{"compound": "TaSiC2", "space_group": "P3m1", "system": "substitutional P impurity at the C site (P_C) (site 5 of 6), 1 in every 18 substituted", "method": "PBEsol", "ΔE_sub [eV]": 0.09}
{"compound": "SiGeO4", "space_group": "P21", "system": "(100) surface, 4.4 Å film", "method": "PBE", "electron affinity χ [eV]": 4.27}
{"compound": "WMoSi4", "system": "(010) slab, ~8 Å slab cut parallel to the {001} planes of the tetragonal parent structure", "method": "SCAN", "electron work function [eV]": 4.55}
{"compound": "SrMgO2", "space_group": "Pnma", "system": "(001) facet, 17.1 Å slab", "method": "r2SCAN", "remark": "doubtful: it includes the strain energy of another functional's geometry", "specific surface energy [J/m²]": 1.12}